Calculated properties

crystal  symmetry  method  result
CoRhGa2  P4/mmm  DFT (r2SCAN)  EFG Vzz (Ga) 0.69 ×10²¹ V/m²; η of the EFG at Ga 0.85; unsigned quadrupole coupling constant (QCC) of Ga 2.85 MHz; highest-frequency Ga NQR line 1.59 MHz
Ru₅NiSc₂B₂  P4/mbm  DFT (r2SCAN)  EFG Vzz (Sc) -2.44 ×10²¹ V/m²; η of the EFG at Sc 0.75; unsigned quadrupole coupling constant (QCC) of Sc 13.0 MHz; highest-frequency Sc NQR line 2.61 MHz; EFG Vzz (Ni) -4.19 ×10²¹ V/m²; η of the EFG at Ni 0.00
FeGeS  P21/c  DFT (r2SCAN)  EFG Vzz (Fe) -8.74 ×10²¹ V/m²; η of the EFG at Fe 0.99; EFG Vzz (Ge) -23.4 ×10²¹ V/m²; η of the EFG at Ge 0.09; unsigned quadrupole coupling constant (QCC) of Ge 111 MHz; highest-frequency Ge NQR line 18.5 MHz
Ba2YIn2Bi4  C2/m  r²SCAN+rVV10  EFG Vzz (Ba) 3.24 ×10²¹ V/m²; η of the EFG at Ba 0.74; unsigned quadrupole coupling constant (QCC) of Ba 18.5 MHz; highest-frequency Ba NQR line 10.1 MHz; EFG Vzz (Y) 4.27 ×10²¹ V/m²; η of the EFG at Y 0.06